K2ThI2Br4 [C2/m] | MS-B86bl (remark: doubtful: it includes the strain energy of another functional's geometry) | formation energy: -1.66 eV/atom